Calculated properties

compound	space group	functional	remark	computed band gap [eV]
KAg2MoBr8	P-1	DFT-HSE06	-	0.16
CaGeP2	C2/c	DFT-HSE06	-	1.54
Ag2RhF6	P21/c	DFT-HSE06	-	0.68
NdCrAsO	P4/nmm	DFT-HSE06	4f levels left out	0.00
VKCs$_{2}$I$_{6}$	C2/m, monoclinic	DFT-HSE06	-	1.95
ordered Sr$_{0.75}$Ca$_{0.25}$Po	Cmmm, orthorhombic	DFT-HSE06	-	2.16
SnGaCa$_{2}$N	P2$_{1}$/m, monoclinic	DFT-r2SCAN	-	0.00
Ga$_{2}$CuLiS$_{4}$	I$\bar{4}$, tetragonal	DFT-HSE06	-	2.95
RbNa3Ga4Se6	C2/m	r²SCAN+rVV10	-	1.70
PtIr$_{2}$Fe	C2/m, monoclinic	DFT-HSE06	-	0.00
TlNdMgCl6	P-31c	DFT-HSE06	4f levels left out	5.05
ZnCo$_{2}$ZrHf	Imm2, orthorhombic	DFT-r2SCAN	-	0.00
C$_{15}$H$_{10}$BF$_{2}$NO	P$\bar{1}$, triclinic	DFT-HSE06	-	2.79
BiTa3O9	P21/m	GW (G₀W₀@r²SCAN)	-	4.60
PaEr$_{2}$Rb$_{2}$Te$_{6}$	C2/m, monoclinic	DFT-HSE06	4f levels left out	1.96
IrMnCaSi$_{2}$	I$\bar{4}$m2, tetragonal	DFT-HSE06	-	0.00
indium oxyfluoride	Pbcm, orthorhombic	DFT-r2SCAN	-	1.80
Sc8Ge3SiTe4	R-3m	DFT-r2SCAN	-	0.00
NpRb$_{3}$F$_{7}$	Cm, monoclinic	r²SCAN+U	-	2.76
SnCa$_{2}$SrO	P4/mmm, tetragonal	DFT-r2SCAN	-	0.00
C$_{8}$H$_{8}$O$_{3}$	P$\bar{1}$, triclinic	DFT-HSE06	-	3.63
Cd$_{2}$FeBaH$_{8}$	P$\bar{3}$m1, trigonal	DFT-r2SCAN	-	1.75
AlInCdTeSe$_{3}$	P1, triclinic	DFT-HSE06	-	2.13
Zr2ON2	P1	DFT-HSE06	-	2.95